Calculated properties

compound  case  theory  remark  onset of the O K-edge absorption (where the cross-section reaches 0.25 Mb) [eV]  centroid of the O K-edge absorption (over 528 to 548 eV) [eV]  peak energy of the O K-edge absorption (1st of 3 peaks) [eV]  peak energy of the O K-edge absorption (2nd of 3 peaks) [eV]  peak energy of the O K-edge absorption (3rd of 3 peaks) [eV]
amorphous InGaZnO4 of low density (4.75 g/cm³)  O atom (neighbours Ga at 1.82 Å (which has 4 O), In at 2.08 Å (5 O), In at 2.18 Å (5 O)), defect-free, quenched sample 1, 1 eV broadening, energy scale calibrated to ZnO's measured peak  r2SCAN with half a core hole  such values missed their lab check; a learned potential made the glass  531.45  538.84  534.9  538.6  542.5